Computed values

| Compound | Space group | Theory | Result |
|---|---|---|---|
| Y3Re5In | P63/mmc | DFT (r2SCAN) | heat of formation -0.20 eV/atom |
| MgMnSi | Pnma, no. 62 | DFT (r2SCAN) | crystal density 3.62 g/cc; signed distance to the hull of all other phases (positive above) 60 meV per atom; cohesive energy 3.43 eV/atom; density of states at the Fermi energy 0.25 per eV per atom |
| LiPdTe2 | R-3m, no. 166 | DFT (r2SCAN) | plasma frequency anisotropy ω_p,mid/ω_p,max along the principal axes 1; fraction of incident solar radiation absorbed by a flat surface 41 %; visible light transmission (VLT) at 10 nm film thickness 41 %; −ε_1/ε_2 at 532 nm 0.40; reflectivity at 532 nm 53 %; reflectance difference between polarizations at 532 nm 12 points |
| Cs2Pb2O3 | Pnna | hybrid DFT (HSE06) | cell volume per atom 27.7 Å³/atom |